| formula | symmetry | method | result |
|---|---|---|---|
| D024 HfPt3 (0001) surface | P6_3/mmc, #194 | DFT (r2SCAN) | r²SCAN adsorption energy of CO -1.841 eV |
| chalcopyrite MgSnP2 | - | QSGW with the vertex | vertex-corrected QSGW band gap 2.24 eV; minimum direct band gap from QSGW with vertex corrections 2.24 eV |
| Zn3BeSe4 | P-43m, #215 | r2SCAN+rVV10 | formation enthalpy -0.8 eV per atom |
| chalcopyrite CuBSe2 | - | DD-r2SCANH with spin-orbit coupling | DD-r²SCANH E_g(min. direct) − E_g(fundamental) 0.00 eV |